We ran optB88-vdW on a zirconium substitutional on lanthanum in In$_8$IrLa$_2$ [#65] (1 in 6) and found that its density of states within about 0.4 eV of the Fermi level is 0.409 states/eV per atom.

We ran HSE on the (110) Fe$_3$MnPdPt surface [#25] (4.3 Å film) and found that its computed band gap is 0.0 eV.

When Cd$_2$MgSe$_3$ [#164] is calculated with TASK, the computed smallest direct gap is 2.005 eV.

We ran GGA-PBEsol on a neutral thorium vacancy in Au$_2$K$_2$Te$_4$Th [#12] (36-atom cell) and found that its computed widest gap near the Fermi level is 0.504 eV and its computed gap between filled and empty levels is 0.000 eV.

When a zirconium substitutional on niobium in 2H-NbSe$_2$ (1 in 8) is calculated with N12 (remark: doubtful: it includes the strain energy of another functional's geometry), the substitution energy is -0.4 eV.

We ran r²SCAN on a zinc substitutional on gallium (site 1 of 3) in AlGa$_3$N$_3$P [#6] (1 in 12) (remark: doubtful) and found that its net spin moment of the cell is 0.259 μB and its largest spin moment on one atom is 0.038 μB.

We ran EV93 on the (001) Mo$_4$TaTi$_2$W$_2$ surface [#12] (20.1 Å film) and found that its work function is 4.0 eV.

When a copper substitutional on bismuth in rhombohedral AlBiO$_3$ [#161] (1 in 8) is calculated with HSE, the computed widest gap near the Fermi level is 2.348 eV, the computed gap between filled and empty levels is 1.228 eV, the net spin moment of the cell is 2 μB and the largest spin moment on one atom is 0.880 μB.

When As substituting for O (next to 4 Sc) in ScO2 [C2/m] (1 in 16) is calculated with TASK, the net spin moment of the cell is 1 μB and the largest spin moment on one atom is 0.379 μB.

When Ag$_2$Cl$_3$Na [#139] is calculated with GGA-PBEsol, the bulk modulus is 46 GPa.

We ran GGA-PBEsol on P$_2$Sb$_2$Ti [#38] and found that its volume is 21 Å³/atom.

We ran HSE on CuNi$_5$ [#123] and found that its computed band gap is 0.0 eV.

When a neutral palladium-on-bromine antisite (site 2 of 2) in Ba$_4$Br$_2$PdPt [#10] (32-atom cell) is calculated with vdW-DF-cx, the density of states within about 0.4 eV of the Fermi level is 0.482 states/eV per atom.

When the (010) AlCu$_6$Zn$_5$ surface [#65] (18.9 Å film) is calculated with HSE12s, the density of states within about 0.2 eV of the Fermi level is 0.222 states/eV per atom.

When Ir3ZnGa2 [P4/mmm] is calculated with PET-MAD-S 1.6 (machine-learned potential) (remark: without LO-TO splitting), the highest zone-center phonon is 258 cm-1.

We ran DFT-LDA on a nanosheet of AsO$_3$Sb [#14] (3 layers) and found that its computed band gap is 3.6 eV.

When the (110) AlGaGe surface [#216] (8.8 Å film) is calculated with DFT-LDA (remark: doubtful: it includes the strain energy of another functional's geometry), the surface energy is 0.9 J/m2.

When CGeSi$_4$Sn$_2$ [#8] is calculated with HSE, the computed band gap is 0.0 eV.

We ran r²SCAN on the (0001) Ga$_2$Pt$_2$ScZn$_2$ surface [#166] (20.7 Å film) and found that its surface energy is 1.3 J/m2.

We ran r²SCAN on a neutral bismuth-on-tellurium antisite in BiLaTe [#62] (24-atom cell) and found that its computed widest gap near the Fermi level is 0.279 eV and its computed gap between filled and empty levels is 0.000 eV.

When a (101)-oriented slab of AlPd$_4$Sc$_5$ (about 10 Å thick ({510} on the underlying cubic axes), with Rh for the outermost Pd) is calculated with r²SCAN, the work function is 3.6 eV.

When the (10$\bar{1}$0) Cl$_3$CoK surface [#194] (5.9 Å film) is calculated with r²SCAN, the electron affinity is 3.9 eV.

We ran HSE on Al$_4$Ga$_3$InSb$_8$ [#5] and found that its volume is 30 Å³/atom.

We ran r2SCAN+rVV10 on TaSn4S5Se5 [Cm] and found that its density of states within about 0.4 eV of the Fermi level is 0.128 states/eV per atom.

When As substituting for N (next to 2 Ga and 2 In) in In2Ga2AlN5 [Cm] (1 in 25) is calculated with RS-DDH, the computed widest gap near the Fermi level is 1.531 eV and the computed gap between filled and empty levels is 1.531 eV.

When Au$_2$Nb$_5$ [#139] is calculated with optB88-vdW, the density of states within about 0.4 eV of the Fermi level is 0.924 states/eV per atom.

We ran r²SCAN on FeNi$_4$Pd$_6$Ru [#12] and found that its bulk modulus is 195 GPa.

When CaCuSbSr [#119] is calculated with optB88-vdW, the shear modulus (Hill average) is 22.99 GPa, the Young's modulus (Hill average) is 57.77 GPa, the energy of mixing from Sr2CuSb and Ca2CuSb in the Fm-3m structure is 15.59 meV/atom, the Poisson's ratio (Hill average) is 0.257, the longitudinal speed of sound in a polycrystal is 3.879 km/s and the transverse speed of sound in a polycrystal is 2.219 km/s.

We ran HSE on O$_8$PbSn$_5$ [#2] and found that its computed band gap is 2.0 eV.

We ran HSE on Hf substituting for Ta in TaRhCo4 [F-43m] (1 in 4) (remark: doubtful: the cells may be in different spin or electronic states, so their differences needn't come from the stated change) and found that its substitution energy is -0.8 eV.

When the (010) O$_2$Y surface [#12] (9.3 Å film) is calculated with LAK, the ionization potential is 4.2 eV.

When ClIO$_2$Pu$_2$ [#99] is calculated with GGA-PBEsol, the volume is 20 Å³/atom.